Computed values

Task: estimate the DFT-PBEsol result for tsumgallite (HGaO₂) (+1.5% strain applied along the [010] axis).
Answer: maximum distance from H to its first-shell neighbors 1.041 Å and mean transverse strain ε_trans -0.369 %

Task: estimate the DFT-PBEsol result for MgCdHF₃ in Cmcm, No. 63.
Answer: maximum distance from H to its first-shell neighbors 1.781 Å